{"compound": "reaction Ni(iPr-amd)2(g) + 2 Al(CH3)2Cl(g) + 1/2 H2(g) → NiAl(s) + Al(CH3)Cl2(g) + 2 CH3CH(CH3)NC(CH3)NC(CH3)CH3(g) + 3 CH4(g)", "system": "iPr-amd: N,N'-diisopropylacetamidinate", "method": "ωB97M(2) with measured sublimation enthalpies and rev-vdW-DF2's formation energy of the solid", "remark": "the same calculation in ωB97M-V missed its lab check", "enthalpy change of the reaction at 298 K [eV]": -1.96}
{"compound": "reaction Ir(hfac)(CO)2(g) + 3/2 HCHO(g) → Ir(s) + 2 CF3CHO(g) + 1/2 C2H4(g) + 7/2 CO(g)", "system": "hfac: hexafluoroacetylacetonate", "method": "ωB97M(2) with measured sublimation enthalpies", "remark": "the same calculation in ωB97M-V missed its lab check", "enthalpy change of the reaction at 298 K [eV]": 2.05}
{"compound": "the reaction Co(CO)3(NO)(g) + 2 SiH2Cl2(g) → CoSi2(s) + 3 CO(g) + NO(g) + 4 HCl(g)", "method": "ωB97M-V with measured sublimation enthalpies and rev-vdW-DF2's formation energy of the solid", "remark": "this method missed its lab check", "enthalpy change of the reaction at 298 K [eV]": 1.99}
{"compound": "reaction Rh(acac)(cod)(g) + BH3(g) → Rh(s) + BH2OC(CH3)(CHC(CH3)(O))(g) + 19/20 CHCCHCHCCH(g) + 23/10 CH4(g)", "system": "acac: acetylacetonate, cod: 1,5-cyclooctadiene", "method": "ωB97M-V with measured sublimation enthalpies", "remark": "this method missed its lab check", "enthalpy change of the reaction at 298 K [eV]": 0.26}
{"compound": "reaction Ni(EtCp)2(g) + 3 AlH3(N(CH3)3)(g) → NiAl3(s) + 2 EtCpH(g) + 3 N(CH3)3(g) + 7/2 H2(g)", "system": "EtCpH: 1-ethylcyclopentadiene", "method": "ωB97M-V with measured sublimation enthalpies and rev-vdW-DF2's formation energy of the solid", "remark": "this method missed its lab check", "enthalpy change of the reaction at 298 K [eV]": -1.91}
{"compound": "reaction 2 MoOCl4(g) + 2/3 Si3H8(g) → MoSi2(s) + MoO2Cl2(g) + 3 Cl2(g) + 8/3 H2(g)", "method": "ωB97M-V with measured sublimation enthalpies and rev-vdW-DF2's formation energy of the solid", "remark": "this method missed its lab check", "enthalpy change of the reaction at 298 K [eV]": 2.55}
{"compound": "reaction 2 Ru(Me-amd)2(CO)2(g) + Si3H8(g) → Ru2Si3(s) + 4 CH3NCCH2(g) + 4 HCN(g) + 4 CO(g) + 10 H2(g)", "system": "Me-amd: N,N'-dimethylacetamidinate", "method": "CCSD(T) with measured sublimation enthalpies and rev-vdW-DF2's formation energy of the solid", "enthalpy change of the reaction at 298 K [eV]": 10.04}
{"compound": "overall reaction WCl₅(g) + (5/4) Si₂H₆(g) → W(s) + (5/2) SiCl₂(g) + (15/4) H₂(g)", "method": "ωB97M(2) with measured sublimation enthalpies", "remark": "the same calculation in ωB97M-V missed its lab check", "enthalpy change of the reaction at 298 K [eV]": -0.09}